Computed values

| crystal | symmetry | system | functional | CBM depth below vacuum [eV] |
|---|---|---|---|---|
| Y3Sc2InN6 | C2/m | (100) surface, 10.0 Å film | DFT-HSE06 | 1.89 |
| (100) orthorhombic IO2PbSb surface | Cmcm, no. 63 | 11.5 Å film | DFT-PBEsol | 4.74 |